We ran PBEsol on HfVMo₂N₄ (P3m1, trigonal) (-1% equibiaxial strain in (0001)) and found that its mean atomic volume is 9.8 Å3/atom.